Simulation summary

Formula & System & Theory & Remark & Result \\
\hline
Sb4 cluster on freestanding monolayer MoS$_{2}$ with one in 16 top S atoms missing & lowest form found, unreacted with the surface & DFT-PBEsol & the same calculation in r2SCAN+rVV10 missed its lab check; each separated part has a vacancy of its own; a cluster changed between flat and heaped in this method; the flat form isn't level & cluster binding energy per atom vs. separated adatoms on the surface (positive = bound) -0.74 eV; ΔE for detaching one adatom to infinite separation on the surface -0.22 eV; E$_{frag}$ (2 + 2 atoms, fragments adsorbed) 0.80 eV \\
dicobalt hexacarbonyl tert-butylacetylene adsorbed on bare monoclinic HfO2(-111) & coverage 0.76 per nm², intact & rev-vdW-DF2//r²SCAN+rVV10 & not checked against measurements; at best metastable, as a reacted form is lower in r2SCAN+rVV10 & E$_{slab}$+ads − E$_{slab}$ − E$_{ads}$,free -1.39 eV \\